Calculated properties

When one Ar atom in hydrogenated amorphous Si network (H12Si108) in which 10% of the atoms are H (at one cell's lowest site, centred 2.83 Å from the nearest atom of the undisturbed glass, closest contact Ar to Si 2.98 Å) is calculated with r²SCAN+rVV10 (remark: not checked against measurements; a learned potential made the glass), the gas insertion energy E_ins (w.r.t. the free gas, negative for binding) is 0.57 eV and the ZPE term in the dissolution energy is 0.02 eV. When one triplet O2 molecule in amorphous Si2N2O (at one cell's lowest site, centred 2.62 Å from the nearest atom of the undisturbed glass, closest contact O to O 2.67 Å) is calculated with r²SCAN on r²SCAN+rVV10 geometries (remark: not checked against measurements; a learned potential made the glass; the search can miss sites where the gas takes an electron or reacts), the gas insertion energy E_ins (w.r.t. the free gas, negative for binding) is 0.28 eV. We ran r²SCAN+rVV10 on r²SCAN geometries on a single interstitial La atom in a-Si3N4 (charge +1, Fermi level at mid-gap, mean over cells' lowest sites) (remark: not checked against measurements; a learned potential made the glass; the guest binds to a flaw of the glass in some cells) and found that its solution energy relative to bulk La is -2.41 eV and its solution energy relative to a free La atom is -6.63 eV. We ran DD-PBE0 on r²SCAN geometries on a single interstitial Co atom in a-Al2O3 (charge +1, Fermi level at mid-gap, mean over cells' lowest sites) (remark: not checked against measurements; a learned potential made the glass) and found that its solution energy relative to a free Co atom is -2.66 eV. We ran r²SCAN on an O_{i} center in purple plague in Fm-3m (most stable site, O next to 2 Al, O taken from O2 gas) (remark: not checked against measurements) and found that its heat of solution without zero-point correction is -1.86 eV and its ZPE-corrected solution energy is -1.83 eV. When an extra Ru atom in amorphous Ta2O5 (charge +4, Fermi level at mid-gap, mean over cells' lowest sites) is calculated with HSE06 on r²SCAN geometries (remark: not checked against measurements; a learned potential made the glass), the solution energy relative to a free Ru atom is -4.74 eV. When one triplet O2 molecule in hydrogen-free silicon oxycarbide glass with 9 atomic percent carbon (simulated as Si42C10O64) (at one cell's lowest site, centred 3.04 Å from the nearest atom of the undisturbed glass, closest contact O to O 3.04 Å) is calculated with PBE0-D3(BJ) on r²SCAN+rVV10 geometries (remark: not checked against measurements; the glass is a bond-switching model; the search can miss sites where the gas takes an electron or reacts), the gas insertion energy E_ins (w.r.t. the free gas, negative for binding) is -0.22 eV. When Fe on Sc's site in Al3Sc in Pm-3m is calculated with r²SCAN (remark: not checked against measurements), the dissolution energy of Fe with elemental bulk Fe and Sc as reference states is 2.49 eV. We ran RPBE on rescaled r²SCAN geometries on Cl bound to the Si vacancy in nickel monosilicide in Pnma (Cl next to 6 Ni, including the vacancy's formation, Cl taken from HCl with release of H2, removed Si referred to the pure element) (remark: not checked against measurements) and found that its heat of solution without zero-point correction is 3.60 eV and its ZPE-corrected solution energy (ZPE from r2SCAN) is 3.60 eV. When an extra Cu atom in amorphous GeO2 (charge +1, Fermi level at mid-gap, mean over cells' lowest sites) is calculated with r²SCAN (remark: not checked against measurements; a learned potential made the glass), the solution energy relative to bulk Cu is 0.29 eV and the solution energy relative to a free Cu atom is -3.61 eV. When an O_{i} center in aluminum in Fm-3m (most stable site, O next to 4 Al, O taken from O2 gas) is calculated with r²SCAN (remark: this method missed its lab check on heats of solution), the heat of solution without zero-point correction is -3.55 eV and the ZPE-corrected solution energy is -3.52 eV. We ran r²SCAN on a single interstitial Ru atom in a-HfAl2O5 (charge +1, Fermi level at mid-gap, mean over cells' lowest sites) (remark: not checked against measurements; a learned potential made the glass; the glass settled further in some cells) and found that its solution energy relative to bulk Ru is 3.21 eV and its solution energy relative to a free Ru atom is -3.06 eV. We ran RPBE on r²SCAN geometries on an Al_{Mo} center in molybdenum mononitride in Pnma (rich limits set by the pure elements or spontaneous vacancies, ignoring other compounds) (remark: not checked against measurements; the perfect host can distort, which makes this less sure) and found that its dissolution energy of Al from bulk Al (Mo-rich) is -0.35 eV and its dissolution energy of Al from bulk Al (N-rich) is -0.79 eV. When one HF molecule in Si36N22C28H54 model of a-SiCN:H at 39 at% H (at one cell's lowest site, centred 1.76 Å from the nearest atom of the undisturbed glass, closest contact H to N 1.41 Å) is calculated with PBE0-D3(BJ) on r²SCAN+rVV10 geometries (remark: not checked against measurements; the glass is a bond-switching model; for the intact gas, which may also react with the glass), the gas insertion energy E_ins (w.r.t. the free gas, negative for binding) is -0.67 eV. We ran optB86b-vdW on r²SCAN geometries on a W_{i} center in titanium carbide in Fm-3m (remark: not checked against measurements; a lower, disordered structure isn't counted; it pushes an atom of Ti off its site) and found that its solution energy of W relative to bulk W is 8.88 eV. We ran r²SCAN+rVV10 on one Kr atom in amorphous SiN:H network in which H makes up 20% of the atoms (Si44N62H26 cell) (at one cell's lowest site, centred 0.73 Å from the nearest atom of the undisturbed glass, closest contact Kr to H 2.29 Å) (remark: not checked against measurements; the glass is a bond-switching model) and found that its gas insertion energy E_ins (w.r.t. the free gas, negative for binding) is 0.45 eV and its ZPE term in the dissolution energy is 0.02 eV. We ran r²SCAN on B bound to the Ti vacancy in AlTi2C in P6_3/mmc (B next to 3 C, including the vacancy's formation, B taken from α-rhombohedral B, removed Ti referred to the pure element) (remark: not checked against measurements) and found that its heat of solution without zero-point correction is 4.02 eV. When O bound to the Ti vacancy in titanium nitride in Fm-3m (O next to 3 Ti and 4 N, including the vacancy's formation, O taken from O2 gas, removed Ti referred to the pure element) is calculated with RPBE on rescaled r²SCAN geometries (remark: not checked against measurements), the heat of solution without zero-point correction is 4.39 eV and the ZPE-corrected solution energy (ZPE from r2SCAN) is 4.45 eV. We ran RPBE on rescaled r²SCAN geometries on a F_{i} center in silver in Fm-3m (most stable site, F next to 6 Ag, F taken from HF with release of H2) (remark: not checked against measurements) and found that its heat of solution without zero-point correction is 1.85 eV and its ZPE-corrected solution energy (ZPE from r2SCAN) is 1.79 eV. When one CO molecule in methylated silica glass (SiCOH) with three Si atoms for every two methyl groups (simulation cell Si27C18O45H54) (at one cell's lowest site, centred 2.77 Å from the nearest atom of the undisturbed glass, closest contact C to H 2.60 Å) is calculated with r²SCAN on r²SCAN+rVV10 geometries (remark: not checked against measurements; the glass is a bond-switching model), the gas insertion energy E_ins (w.r.t. the free gas, negative for binding) is -0.04 eV. When one H2 molecule in phosphorus-doped oxide (PSG) with 1 P per 8 Si (Si32P4O74 cell) (at one cell's lowest site, centred 2.94 Å from the nearest atom of the undisturbed glass, closest contact H to O 2.75 Å) is calculated with rev-vdW-DF2 on r²SCAN+rVV10 geometries (remark: not checked against measurements; the glass is a bond-switching model), the gas insertion energy E_ins (w.r.t. the free gas, negative for binding) is -0.14 eV. When a single interstitial Mo atom in a-Zr41Si11N48 (relaxed from the largest voids, mean over sites) is calculated with PBEsol on r²SCAN geometries (remark: not checked against measurements; a learned potential made the glass; the glass settled further at some sites), the solution energy relative to bulk Mo is 0.78 eV. When one H2O molecule in non-crystalline Zr2Al2O7 (at one cell's lowest site, centred 1.09 Å from the nearest atom of the undisturbed glass, closest contact H to O 1.35 Å) is calculated with rev-vdW-DF2 on r²SCAN+rVV10 geometries (remark: not checked against measurements; a learned potential made the glass; bonds of the glass change; for the intact gas, which may also react with the glass), the gas insertion energy E_ins (w.r.t. the free gas, negative for binding) is 0.17 eV. When Ru on N's site in WN in Pm-3m is calculated with RPBE on r²SCAN geometries (remark: not checked against measurements), the dissolution energy of Ru with bulk Ru and N2 as reference states is 2.39 eV. We ran PBEsol on r²SCAN geometries on a single interstitial Mo atom in a-W50Si20N30 (relaxed from the largest voids, mean over sites) (remark: not checked against measurements; a learned potential made the glass; the glass settled further at some sites) and found that its solution energy relative to bulk Mo is 0.19 eV. When an extra tin atom in fluorosilicate glass (SiOF) with F content of 7% (charge +2, Fermi level at mid-gap, mean over cells' lowest sites) is calculated with DD-PBE0 on r²SCAN geometries (remark: not checked against measurements; the glass is a bond-switching model), the solution energy relative to a free Sn atom is -0.92 eV. When a Co_{Si} center in pentatitanium trisilicide in P6_3/mcm (rich limits set by the pure elements or spontaneous vacancies, ignoring other compounds) is calculated with optB86b-vdW on r²SCAN geometries (remark: not checked against measurements), the dissolution energy of Co from bulk Co (Ti-rich) is -0.21 eV and the dissolution energy of Co from bulk Co (Si-rich) is 1.86 eV. We ran DD-PBE0 on r²SCAN geometries on an extra Sb atom in amorphous Al2O3 (charge +1, Fermi level at mid-gap, mean over cells' lowest sites) (remark: not checked against measurements; a learned potential made the glass) and found that its solution energy relative to a free Sb atom is -0.11 eV. When a single interstitial In atom in a-Al3O3N (charge +2, Fermi level at mid-gap, mean over cells' lowest sites) is calculated with r²SCAN (remark: not checked against measurements; a learned potential made the glass), the solution energy relative to bulk In is 2.26 eV and the solution energy relative to a free In atom is -0.14 eV. We ran PBEsol on r²SCAN geometries on an Al_{N} center in hafnium nitride in Fm-3m (remark: not checked against measurements) and found that its dissolution energy of Al with bulk Al and N2 as reference states is 8.57 eV. We ran PBE0-D3(BJ) on r²SCAN+rVV10 geometries on one He atom in organosilicate glass (SiCOH) with CH2 as a quarter of its bridges (modelled as Si32C16O48H32) (at one cell's lowest site, centred 2.57 Å from the nearest atom of the undisturbed glass, closest contact He to H 2.59 Å) (remark: not checked against measurements; the glass is a bond-switching model) and found that its gas insertion energy E_ins (w.r.t. the free gas, negative for binding) is -0.04 eV. We ran r²SCAN on C bound to the Os vacancy in AlOs in Pm-3m (C next to 2 Al and 3 Os, including the vacancy's formation, C taken from diamond, removed Os referred to the pure element) (remark: not checked against measurements) and found that its heat of solution without zero-point correction is 2.84 eV.